First-principles data

Q: What does revPBE give for Sb on the Ge site (Sb_{Ge}) (site 1 of 7) in Ge7Si3 (space group Cm, monoclinic) (1 in 21) (remark: doubtful: it includes the strain energy of another functional's geometry)?
A: The ΔE_sub is 0.88 eV.